{"formula": "PbAuAgO2", "sg": "C2/c, #15", "xc": "GGA-PBEsol", "polycrystalline transverse sound velocity [km s⁻¹]": 1.189, "Debye characteristic temperature from elastic data [K]": 154.8}
{"formula": "Rh3W", "sg": "I4/mmm, #139", "xc": "HSEsol", "polycrystalline transverse sound velocity [km s⁻¹]": 3.496, "Debye characteristic temperature from elastic data [K]": 485.5}
{"formula": "Ni2Au3Ca", "sg": "P6/mmm, #191", "case": "using the BaAu3Ni2 cell parameters", "xc": "GGA-PBEsol", "polycrystalline transverse sound velocity [km s⁻¹]": 1.900, "Debye characteristic temperature from elastic data [K]": 239.2}
{"formula": "Mn8FeCoZn2", "sg": "I4/mmm", "xc": "GGA-PBEsol", "remark": "not the ground state; doubtful", "polycrystalline transverse sound velocity [km s⁻¹]": 3.606, "Debye characteristic temperature from elastic data [K]": 534.1}
{"formula": "CoMn3Y2Si4", "sg": "P-4m2, #115", "xc": "GGA-PBEsol", "polycrystalline transverse sound velocity [km s⁻¹]": 3.623, "Debye characteristic temperature from elastic data [K]": 488.5}
{"formula": "Mn5WZr4", "sg": "P4/mmm, #123", "case": "using the Ti4WMn5 cell parameters", "xc": "r²SCAN", "polycrystalline transverse sound velocity [km s⁻¹]": 3.109, "Debye characteristic temperature from elastic data [K]": 438.1}
{"formula": "GdNiO2", "sg": "P4/mmm", "xc": "r²SCAN", "polycrystalline transverse sound velocity [km s⁻¹]": 3.003, "Debye characteristic temperature from elastic data [K]": 437.6}
{"formula": "PbHgKCs", "sg": "Ama2, #40", "xc": "GGA-PBEsol", "polycrystalline transverse sound velocity [km s⁻¹]": 0.944, "Debye characteristic temperature from elastic data [K]": 90.54}